At the ωB97X-D3(BJ) level, an intermediate in the gas-phase formation of Ti(CH3)I3 and Ga(CH3)2I from TiI4 and Ga(CH3)3 via ligand exchange (on the singlet surface, new bonds made with the old ones still present) shows a Ga-I distance (bond that the reaction forms) of 2.68 Å and a Ga-I Mayer bond order (bond that the reaction forms) of 0.43.
At the hybrid DFT (HSE06) level, Ag on Si's site in zinc-blende SiGe (F-43m) (an ordered alloy, net spin 1 μB at charge 0 and 2 μB at charge -1) (remark: the spin is unsure; such energies were too low in their lab check) shows a vertical emission energy if radiative (electron capture at charge 0) of 0.51 eV, a vertical photoionization energy (electron release from charge -1) of 0.68 eV, a vertical emission energy if radiative (hole capture at charge -1) of 0.41 eV and a vertical photoionization energy (hole release from charge 0) of 0.58 eV.
At the hybrid DFT (HSE06) level, interstitial H in amorphous In-Ga-Zn oxide (In:Ga:Zn = 2:1:2) (161-atom sample no. 1, Fermi level at the conduction band minimum, against ½H2) (remark: a learned potential made the glass; the activation energy is too high, to judge by measurements) shows a lowest formation energy plus long-range migration barrier (charge +1) of 0.11 eV.
According to DFT (r2SCAN), vacancy-mediated migration of Si in PtAl2 (Fm-3m) (on the Al sublattice, in a pair with one Al vacancy) (remark: not checked against measurements) has a solute-vacancy binding energy (positive if they attract) of 0.14 eV.
According to LAK on r2SCAN geometries, a Zn atom (bonded to 4 O; 3.48 Å from the defect) at interstitial H (charge -1; as a hydroxyl; nearest metals Zn at 2.4 Å, Zn at 2.4 Å, Zn at 2.5 Å, Zn at 2.8 Å and In at 2.9 Å) in non-crystalline In–Ga–Zn oxide with [In]:[Ga]:[Zn] = 1:1:2 (remark: such values missed their lab check; a learned potential made the glass; it may ionize in a larger cell; metals trap two of the electrons, and in HSE06 such forms are almost never as stable as charge +1; includes a lasting rearrangement of the glass) has a quadrupole coupling C_Q of ⁶⁷Zn of -10.1 MHz.
According to DFT (r2SCAN), the P_Te–P_Te pair in cubic CdTe (charge +1, C2v symmetry, atom: the other of the defect's two P, with 1 P and 3 Cd as neighbours) has a single-atom (Einstein) wavenumber (stiffest axis, with all other atoms held) of 345 cm-1, a single-atom (Einstein) wavenumber (middle axis, with all other atoms held) of 268 cm-1 and a single-atom (Einstein) wavenumber (softest axis, with all other atoms held) of 191 cm-1.
At the DFT (r2SCAN) level, a Ga atom (bonded to 4 O; 3.73 Å from the defect) at an O vacancy with one H 4.1 Å away (charge +1; as H on metal; the missing O was bonded to 3 Ga; the metals nearest to the vacant site are Ga at 2.2 Å, Ga at 2.6 Å, Ga at 2.9 Å, Ga at 3.1 Å and Ga at 3.1 Å) in amorphous In-Ga oxide (In:Ga = 1:5) (remark: such values missed their lab check; a learned potential made the glass) shows a quadrupole coupling C_Q of ⁷¹Ga of -18.2 MHz and a field-gradient asymmetry η of 0.83.
According to rev-vdW-DF2, CHCCHCC adsorbed on Al/Co-terminated CoAl(110) precovered with 4.4 O per nm² (0.91 nm² cell) (remark: the layer rearranges into a lower form than its reference) has a shortest bond from adsorbate C to surface Co of 1.88 Å, a shortest bond from adsorbate C to surface Al of 2.21 Å, a longest C-C bond length within the adsorbate of 1.42 Å and a C-H bond length within the adsorbate of 1.10 Å.